DFT (r2SCAN) run on CrAl10 (Fd-3m) finished: volume = 16.5 Å³ per atom